Calculated properties

Task: estimate the DFT-r2SCAN result for trigonal KBaInF₆ (P3̄1c).
Answer: energy spacing of the two uppermost valence bands 0.00 eV